{"compound": "Si dangling bond (backed by three Si) with added F near the interface of SiO2 on Si0.75Ge0.25(001) strained to Si", "system": "in the Si0.75Ge0.25, 0.8 Å away from interface 2", "method": "r2SCAN", "remark": "one site in one model; the site was built around H, so may be tight; a lower structure may be missing; not checked against measurements", "passivation energy ΔE_pass w.r.t. molecular F2 at EF − E_VBM = Eg/2 in Si0.75Ge0.25 (< 0 if exothermic) [eV]": -4.80, "passivation energy ΔE_pass with HF as precursor and 1/2 H2 as by-product (negative = exothermic), EF at midgap of Si0.75Ge0.25 [eV]": -1.98}
{"compound": "oxygen-vacancy–fluorine complex near the interface of Al2SiO5-capped GaN(0001)", "system": "0.8 Å into amorphous Al2SiO5 from interface 1 (Ga face, (0001), of GaN)", "method": "HSE06", "remark": "one site in one model; a lower structure may be missing; not checked against measurements", "passivation energy ΔE_pass w.r.t. molecular F2 at EF − E_VBM = Eg/2 in GaN (< 0 if exothermic) [eV]": -4.47, "passivation energy ΔE_pass with HF as precursor and 1/2 H2 as by-product (negative = exothermic), EF at midgap of GaN [eV]": -1.56}
{"compound": "complex of one oxygen vacancy and 2 fluorine atoms near the interface of orthorhombic-phase Hf0.5Zr0.5O2(100) on amorphous SiO2", "system": "5.7 Å into the a-SiO2 from interface 1", "method": "HISS", "remark": "one site in one model; includes a wider rearrangement of the stack; not checked against measurements", "defect passivation reaction energy, F2 molecule chemical-potential reference, exothermic negative, EF at midgap of orthorhombic Hf0.5Zr0.5O2 [eV]": -9.16, "passivation reaction energy (negative if exothermic) from 2 HF, releasing H2 (Fermi level at mid-gap of orthorhombic Hf0.5Zr0.5O2) [eV]": -3.08}
{"compound": "an O vacancy with added F near the interface of amorphous Al2O3 on bixbyite In2O3(001)", "system": "0.0 Å into the amorphous Al2O3 from interface 2", "method": "r2SCAN", "remark": "one site in one model; includes a wider rearrangement of the stack; a lower structure may be missing; not checked against measurements", "defect passivation energy for atom exchange with F2 molecules at a mid-gap Fermi level in bixbyite-type In2O3 (negative when exothermic) [eV]": -4.46, "passivation reaction energy (negative if exothermic) from HF, releasing 1/2 H2 (Fermi level at mid-gap of bixbyite In2O3) [eV]": -1.64}
{"compound": "an N dangling bond (backed by two Si and one Ga) with added F near the interface of Si3N4 on the polar faces of Al0.25Ga0.75N", "system": "1.4 Å into the amorphous Si3N4 from interface 1, the metal face, (0001), of Al0.25Ga0.75N against Si3N4", "method": "r2SCAN", "remark": "one site in one model; the site was built around H, so may be tight; a lower structure may be missing; the passivant doesn't stay bonded at the defect; the defect moves or rebonds away from this site; not checked against measurements", "passivation energy ΔE_pass w.r.t. molecular F2 at EF − E_VBM = Eg/2 in Al0.25Ga0.75N (< 0 if exothermic) [eV]": -1.34, "passivation energy ΔE_pass with HF as precursor and 1/2 H2 as by-product (negative = exothermic), EF at midgap of Al0.25Ga0.75N [eV]": 1.48}
{"compound": "missing O atom with 2 F atoms added, near the boundary of monoclinic HfO2(001) on amorphous SiO2", "system": "located in the monoclinic-phase HfO2, 5.9 Å off interface #1", "method": "HISS", "remark": "one site in one model; its depth differs with its charge; not checked against measurements", "passivation reaction energy (negative if exothermic) exchanging atoms with F2 molecules (Fermi level at mid-gap of monoclinic HfO2) [eV]": -8.13, "passivation reaction energy (negative if exothermic) from 2 HF, releasing H2 (Fermi level at mid-gap of monoclinic HfO2) [eV]": -2.05}
{"compound": "F-decorated O vacancy near the interface of amorphous La2O3 on amorphous HfO2", "system": "0.5 Å into the a-HfO2 from interface 1", "method": "HISS", "remark": "one site in one model; a lower structure may be missing; not checked against measurements", "energy of reaction for passivation, atoms referenced to F2 molecules, Fermi energy at midgap of a-La2O3 (negative = exothermic) [eV]": -4.95, "DFT reaction energy of HF passivation with 1/2 H2 by-product, EF at mid-gap in amorphous La2O3 (negative values exothermic) [eV]": -1.91}
{"compound": "nitrogen-vacancy–fluorine complex near the interface of Al2O3-capped Al0.25Ga0.75N(0001)", "system": "Ga-face Al0.25Ga0.75N(0001)/Al2O3, interface no. 1, 4.0 Å on the Al0.25Ga0.75N side", "method": "HISS", "remark": "one site in one model; not checked against measurements", "passivation energy ΔE_pass w.r.t. molecular F2 at EF − E_VBM = Eg/2 in Al0.25Ga0.75N (< 0 if exothermic) [eV]": -5.23, "passivation energy ΔE_pass with HF as precursor and 1/2 H2 as by-product (negative = exothermic), EF at midgap of Al0.25Ga0.75N [eV]": -2.19}
{"compound": "(V_S + F) near the interface of monolayer MoS2 with an overlying amorphous SiO2 film", "system": "defect depth 1.5 Å from interface 1, host monolayer MoS2", "method": "r2SCAN+rVV10", "remark": "one site in one model; not checked against measurements", "passivation energy relative to molecular F2, EF at mid-gap of single-layer MoS2, negative when exothermic [eV]": -3.72, "passivation reaction energy (negative if exothermic) from HF, releasing 1/2 H2 (Fermi level at mid-gap of monolayer MoS2) [eV]": -0.91}
{"compound": "oxygen-vacancy–fluorine complex near the interface of Al2O3-capped GaN(0001)", "system": "4.8 Å into amorphous Al2O3 from interface 1 (Ga face, (0001), of GaN)", "method": "HSE06", "remark": "one site in one model; a lower state of another sort isn't counted; a lower structure may be missing; not checked against measurements", "passivation energy ΔE_pass w.r.t. molecular F2 at EF − E_VBM = Eg/2 in GaN (< 0 if exothermic) [eV]": -5.60, "passivation energy ΔE_pass with HF as precursor and 1/2 H2 as by-product (negative = exothermic), EF at midgap of GaN [eV]": -2.69}
{"compound": "V_O carrying 2 extra F atoms near the Si4O5N2/Si(001) heterointerface", "system": "0.6 Å into the a-Si4O5N2 from interface 1", "method": "r2SCAN", "remark": "one site in one model; its depth differs with its charge; not checked against measurements", "ΔE_rxn for passivation (ref. molecular F2, EF at Si midgap, neg. = exothermic) [eV]": -9.92, "passivation reaction energy (negative if exothermic) from 2 HF, releasing H2 (Fermi level at mid-gap of Si) [eV]": -4.29}
{"compound": "an O vacancy with added 2 F near the interface of orthorhombic Hf0.5Zr0.5O2(100) on amorphous Al2O3", "system": "0.7 Å into the amorphous Al2O3 from interface 1", "method": "HISS", "remark": "one site in one model; a lower structure may be missing; not checked against measurements", "defect passivation reaction energy, F2 molecule chemical-potential reference, exothermic negative, EF at midgap of orthorhombic Hf0.5Zr0.5O2 [eV]": -7.20, "passivation reaction energy (negative if exothermic) from 2 HF, releasing H2 (Fermi level at mid-gap of orthorhombic Hf0.5Zr0.5O2) [eV]": -1.12}